compound  space group  case  method  remark  defect formation enthalpy ΔHf [eV]
trigonal NaLiBe2As2  P-3m1, trigonal  neutral beryllium interstitial, pure-element reservoirs, 54-atom supercell  r²SCAN  -  3.20
rhombohedral cesium strontium fluoride (CsSrF3)  R-3c, rhombohedral  neutral fluorine-site vacancy, pure-element reservoirs, 30-atom supercell  GGA-PBEsol  -  6.24
trigonal TlSbTeO6  P312, trigonal  neutral xenon interstitial, pure-element reservoirs, 27-atom supercell  r²SCAN  -  2.76
AuAl  P4/nmm  neutral Al vacancy, 32-atom cell, Al-rich  N12  doubtful: it includes the strain energy of another functional's geometry  1.01
Hf3PtS8  -  neutral sulfur-site vacancy (site 2 of 4) in a sheet, pure-element reservoirs, 36-atom supercell  PET-OMat-S (machine-learned potential)  -  2.42
orthorhombic Cd6Se5Te  Pmm2, orthorhombic  neutral oxygen interstitial, pure-element reservoirs, 24-atom supercell  LAK  doubtful: it includes the strain energy of another functional's geometry  -0.09
trigonal Mg3Y3PtCuZn  P3, trigonal  neutral platinum on the magnesium site, pure-element reservoirs, 27-atom supercell  SevenNet-0 (machine-learned potential)  -  -1.69
tetragonal W6PtNi  P4/mmm, tetragonal  neutral nickel on the platinum site, pure-element reservoirs, 32-atom supercell  SevenNet-l3i5 (machine-learned potential)  -  0.59